Relaxed structures from a DFT study of the gas-phase ligand exchange RhHCl2 + AlH3 → RhH2Cl + AlH2Cl

They can include metastable forms and fragments. Learned potentials proposed many of the starting structures.

The products' complex (1 Al, 2 Cl, 4 H and 1 Rh atoms, triplet), relaxed in ωB97X-D3(BJ):
8
pbc="F F F"
Rh 0.166 -0.693 0.907
Cl -0.354 -1.822 2.775
Cl -1.13 2.431 -0.487
H 1.668 -0.33 1.17
Al -0.369 0.609 -1.189
H 1.115 0.169 -0.124
H -1.071 -0.739 -0.352
H -0.026 0.374 -2.699

The reactants' complex (1 Al, 2 Cl, 4 H and 1 Rh atoms, triplet), relaxed in ωB97X-D3(BJ):
8
pbc="F F F"
Rh -0.845 0.506 0.826
Cl 0.566 1.189 2.398
Cl -2.674 -0.543 0.131
H -0.131 -0.849 0.838
Al 0.777 -0.23 -0.939
H -0.162 1.21 -0.691
H 0.178 -1.202 -2.02
H 2.29 -0.081 -0.542
